An O atom (bonded to 1 In and 2 Ga; 3.97 Å from the defect) at an O vacancy holding two H (charge +2; as one H on metal and a hydroxyl; the missing O was bonded to 1 In and 2 Ga; nearest metals Ga at 1.9 Å, In at 1.9 Å, Ga at 3.1 Å, Ga at 3.2 Å and Ga at 3.6 Å) in a-InGaZnO (In:Ga:Zn = 2:3:1) was studied in r2SCAN meta-GGA (remark: such values missed their lab check; a learned potential made the glass; includes a lasting rearrangement of the glass), where its quadrupole coupling C_Q of ¹⁷O equals 4.39 MHz and its field-gradient asymmetry η equals 0.35. An O atom (bonded to 3 Ga; to 2 Ga without the defect; 3.50 Å from the defect) at an O vacancy holding one H (charge -1; as H on metal; the missing O was bonded to 3 Ga; nearest metals Ga at 1.4 Å, Ga at 1.9 Å, Ga at 2.0 Å, Ga at 3.2 Å and Ga at 3.5 Å) in amorphous In-Ga-O with In:Ga = 1:5 was studied in LAK on r2SCAN geometries (remark: such values missed their lab check; a learned potential made the glass; metals trap two of the electrons, and in HSE06 such forms are almost never as stable as charge +1), where its quadrupole coupling C_Q of ¹⁷O equals 6.16 MHz. An O atom (of a hydroxyl; neighbours Ga at 1.92 Å (which has 5 O), Ga at 1.95 Å (4 O); H at 0.989 Å; 0.99 Å from the defect) at interstitial H (charge +1; as a hydroxyl; nearest metals Ga at 2.4 Å, Ga at 2.4 Å, Ga at 2.4 Å, Ga at 2.5 Å and Ga at 2.9 Å) in amorphous Ga-Zn-O with Ga:Zn = 5:1 was studied in LAK on r2SCAN geometries (remark: such values missed their lab check; a learned potential made the glass), where its quadrupole coupling C_Q of ¹⁷O equals 5.56 MHz and its field-gradient asymmetry η equals 0.82. Within HSE06 on r2SCAN geometries, an O atom (neighbours Ga at 1.85 Å (which has 4 O), Ga at 1.89 Å (4 O), Ga at 1.98 Å (3 O); 3.07 Å from the defect) at an O vacancy (charge 0; the missing O was bonded to 1 Ga and 3 Zn; nearest metals Zn at 1.6 Å, Ga at 1.6 Å, Zn at 1.8 Å, Ga at 3.0 Å and Zn at 3.0 Å) in amorphous Ga-Zn-O with Ga:Zn = 1:1 (remark: such values missed their lab check; a learned potential made the glass) is found to have a quadrupole coupling C_Q of ¹⁷O of 5.78 MHz and a field-gradient asymmetry η of 0.48.